BaCaTi₂O₆ in P4/mmm, #123 (applied [110]–[001] shear of +3.6%) was studied in r²SCAN+D3(BJ)-ATM, where its CBM effective mass equals 0.61 m0.

Within PET-MAD-S 1.6 (machine-learned potential), CsCl-type AgLa in Pm3̄m, #221 (biaxially strained by +1% in the (001) plane) (remark: without LO-TO splitting) is found to have a highest-frequency Γ mode without LO–TO splitting of 91 cm^-1.